Calculated properties

r²SCAN+rVV10 run on Ca4P2Te (I-42d), temperature: 300 K finished: lattice thermal conductivity (a) = 1.8 W/(m K), lattice thermal conductivity (b) = 1.8 W/(m K), lattice thermal conductivity (c) = 2.2 W/(m K)
DFT-r2SCAN run on ZnAlPSe (R3m), at 600 K finished: lattice thermal conductivity (a) = 12 W/(m K), lattice thermal conductivity (b) = 12 W/(m K), lattice thermal conductivity (c) = 8.9 W/(m K)
DFT-r2SCAN run on cesium niobium oxide CsNbO3 (P21/c), temperature: 600 K finished: lattice thermal conductivity = 0.67 W/(m K), isotopically pure lattice thermal conductivity = 0.67 W/(m K), lattice thermal conductivity in 100 nm grains = 0.66 W/(m K), lattice thermal diffusivity = 0.33 mm²/s, isochoric heat capacity = 2.04 MJ/(m³ K), heat capacity weighted anharmonic linewidth percent of frequency = 7.5
DFT-r2SCAN run on copper vanadium oxide CuV3O8 (P-1), temperature: 600 K finished: lattice thermal conductivity (a) = 4.0 W/(m K), lattice thermal conductivity (b) = 3.5 W/(m K), lattice thermal conductivity (c) = 2.8 W/(m K)
DFT-r2SCAN run on ordered Ba0.5Sr0.5F (R-3m), temperature: 300 K (remark: metallic, and in good metals electrons carry most of the heat; the lattice part leaves out scattering by electrons, so may be too high) finished: lattice thermal conductivity (a) = 4.2 W/(m K), lattice thermal conductivity (b) = 4.2 W/(m K), lattice thermal conductivity (c) = 4.8 W/(m K)
r²SCAN+rVV10 run on aluminum selenide Al2Se3 (Imm2), temperature: 600 K finished: lattice thermal conductivity (a) = 7.1 W/(m K), lattice thermal conductivity (b) = 3.5 W/(m K), lattice thermal conductivity (c) = 3.2 W/(m K)
DFT-r2SCAN run on Sr4PdO6 (R-3c), at 300 K finished: lattice thermal conductivity (a) = 3.4 W/(m K), lattice thermal conductivity (b) = 3.4 W/(m K), lattice thermal conductivity (c) = 4.5 W/(m K)
DFT-r2SCAN run on copper niobium oxide CuNb2O6 (C2), temperature: 300 K finished: lattice thermal conductivity = 2.2 W/(m K), isotopically pure lattice thermal conductivity = 2.2 W/(m K), lattice thermal conductivity in 100 nm grains = 2.0 W/(m K), lattice thermal diffusivity = 0.76 mm²/s, isochoric heat capacity = 2.88 MJ/(m³ K), heat capacity weighted anharmonic linewidth percent of frequency = 4.9
DFT-r2SCAN run on calcium silver zinc fluoride CaAg2ZnF8 (P-1), temperature: 300 K finished: lattice thermal conductivity (a) = 1.6 W/(m K), lattice thermal conductivity (b) = 1.6 W/(m K), lattice thermal conductivity (c) = 1.6 W/(m K)
r²SCAN+rVV10 run on copper mercury aluminum telluride CuHg2AlTe4 (Pmn21), temperature: 300 K finished: lattice thermal conductivity (a) = 1.4 W/(m K), lattice thermal conductivity (b) = 0.81 W/(m K), lattice thermal conductivity (c) = 1.0 W/(m K)
r²SCAN+rVV10 run on Zn4Te3Se (P-43m), at 600 K finished: lattice thermal conductivity = 5.8 W/(m K), isotopically pure lattice thermal conductivity = 5.9 W/(m K), lattice thermal conductivity in 100 nm grains = 3.2 W/(m K), lattice thermal diffusivity = 3.8 mm²/s, isochoric heat capacity = 1.54 MJ/(m³ K), heat capacity weighted anharmonic linewidth percent of frequency = 2.8
r²SCAN+U run on CsV(SO4)2 (P-3), at 600 K finished: lattice thermal conductivity (a) = 1.5 W/(m K), lattice thermal conductivity (b) = 1.5 W/(m K), lattice thermal conductivity (c) = 0.68 W/(m K)